First-principles data

r²SCAN + harmonic transition-state theory gives an O vacancy near the interface of amorphous SiO2 on rutile SnO2(101) (1.9 Å into the rutile SnO2 from interface 1, total charge +1, reaction: H in the O vacancy → the vacancy + H on a nearby anion) (remark: one path at one site in one model; a route with other bond changes is lower; only H's modes are counted; no tunnelling; not checked against measurements) a forward kinetic isotope effect, k_H/k_D, at 125 °C of 1.7, a forward kinetic isotope effect, k_H/k_D, at 400 °C of 1.5, a KIE (k_H/k_D) of the reverse reaction at 125 °C of 4.9 and a KIE (k_H/k_D) of the reverse reaction at 400 °C of 2.5.
rev-vdW-DF2 predicts that the band of the antisymmetric deformation of CH3 bonded to Ga (2 modes per cell) at the reacting site after the step GaMe3 → GaMe2* + Me* on clean Mo(110) (computational cell 1.1 nm² in area) (remark: such values missed their lab check in r2SCAN+rVV10; the product may have lower forms) has an ω_harm (intensity-weighted mean) of 1392 cm^-1.
HSE06 predicts that the Hf-O pair (Hf_In–O_i) in bixbyite indium oxide (charge 0, spin 1/2, on the In site with 6 O at a mean 2.19 Å, about C1 symmetry, nucleus: Hf with 7 O at 2.01 to 2.21 Å, part of the defect, 2.01 Å from the atom with the most spin) (remark: this charge is never the stable one) has an integrated spin magnetization in the atom's Voronoi volume of -0.019 electrons, a s-projected spin magnetization within the atom's PAW sphere of -0.001 electrons, an integrated p spin density inside the atomic PAW sphere of -0.001 electrons and an integrated d spin density inside the atomic PAW sphere of -0.019 electrons.
HSE06 predicts that Li interstitial migration in zirconium silicate (space group I41/amd, no. 141) (path: the lowest for long-range travel along one line, charge +1) (remark: not checked against measurements) has a lowest principal value of the elastic dipole difference, saddle point minus orientation-averaged ground state (positive = expansive) of -2.1 eV, an intermediate principal component of the activation elastic dipole, saddle point minus orientation-averaged ground state (positive if it expands the crystal) of -1.1 eV and a highest principal value of the activation elastic dipole tensor (saddle point minus orientation-averaged ground state, positive for expansion) of 1.4 eV.
LC-ωPBE-D3(BJ)/SMD//B3LYP-D4 predicts that Ge–Si bond oxidation in Ge(SiH3)2(OH)-SiH3 (SiGe cluster model) by aqueous H2O2 (with 3 extra water molecules treated explicitly, 1 mol L⁻¹ etchant, oxidation via a multistep mechanism) (remark: this method missed its lab check; in ωB97M-V/SMD it lies below a neighboring minimum, so is no barrier from that side) has a G_rel of the 1st TS (Si–O formation with 2-fold H transfer, 25 °C, separated reactants as reference) of 79.1 kJ/mol and a TS2 free energy referenced to the free reactants (H-transfer step, T = 25 °C) of 78.6 kJ/mol.
r²SCAN+rVV10 on rescaled r²SCAN geometries gives Ar bound to the Al vacancy in platinum dialuminide (space group Fm-3m, no. 225) (remark: not checked against measurements; the lowest interstitial has a host atom off its site, which may take a high barrier to reach; in the undisturbed crystal it would dissolve less, bind to vacancies much more strongly and perhaps move faster) a common logarithm of the vacancy content per matrix atom that puts half of the Ar in Ar–vacancy complexes at 100 °C of -15.6, a common logarithm of the vacancy content per matrix atom that puts half of the Ar in Ar–vacancy complexes at 400 °C of -8.3 and a common logarithm of the vacancy content per matrix atom that puts half of the Ar in Ar–vacancy complexes at 800 °C of -5.0.
binary-encounter-Bethe (BEB) theory on G0W0 levels//ωB97X-D3(BJ) predicts that gaseous PdMe2 (name: dimethylpalladium) (remark: not checked against measurements) has an electron-impact ionisation rate coefficient for Maxwellian electrons at kT = 2 eV of 7e-16 m³/s, an electron-impact ionisation rate coefficient for Maxwellian electrons at kT = 3 eV of 4.6e-15 m³/s, an electron-impact ionisation rate coefficient for Maxwellian electrons at kT = 5 eV of 2.5e-14 m³/s and an electron-impact ionisation rate coefficient for Maxwellian electrons at kT = 10 eV of 1.1e-13 m³/s.
BEEF-vdW on rev-vdW-DF2 geometries predicts that an ordered monolayer of the phosphonic acid C8H19O3P (R-PO(OH)2 → RPO3H* + ½ H2, R = octyl) on clean Pd(111) (packing density 5.09 molecules/nm², 1 per supercell) (remark: not checked against measurements; r2SCAN+rVV10's magnetism here may be an artefact) has an energy of reaction per attached molecule starting from the unfunctionalised substrate and the gas (negative if downhill) of -0.59 eV and a bare-substrate work function of 5.48 eV.
r²SCAN predicts that GaAlAs2 (P-4m2) with Be on 6.25% of the Al sites (6.8×10²⁰ cm⁻³) (ordered alloy, periodic array of neutral dopants, at the undoped r2SCAN lattice, no spin-orbit coupling) (remark: not checked against measurements) has a hole Fermi energy E_v − E_F of the undoped host at equal hole density in the rigid-band approximation of 0.186 eV and a rigid-band density of states at the Fermi level of the undoped host at the same hole concentration of 5.9e+21 per eV per cm³.
DD-r²SCAN predicts that a substitutional Nb impurity (Nb_Ge) in germanium (lowest-energy configuration for each charge state) has a lowest principal value of the force dipole tensor at defect charge q = 0 (positive when it dilates the crystal) of 3.8 eV, a median of the three elastic dipole tensor eigenvalues for the defect with charge 0 (positive when the crystal tends to expand) of 3.8 eV and a maximum eigenvalue of the elastic dipole tensor P_ij for q = 0 (positive = expansive) of 6.1 eV.
B2GP-PLYP-D3(BJ)//ωB97X-D3(BJ) predicts that the gas-phase dissociative ionization e⁻ + WCl5(OSiMe3) → WCl5 + OSiMe3⁺ (rearranged) + 2 e⁻ (remark: not checked against measurements) has a thermochemical reaction threshold ΔE(0 K) of 9.81 eV.
TASK on r²SCAN geometries gives bulk InSb (F-43m) in which 3.12% of the antimony sites are occupied by tellurium (impurity density 4.5×10²⁰ cm⁻³) (ordered doping with neutral centers, lattice parameters constrained to undoped r2SCAN+rVV10 values, excluding spin-orbit coupling) (remark: not checked against measurements; the sampled k-points may miss some valleys) an E_F − E_C (undoped host with the same number of electrons in jellium) of 0.991 eV.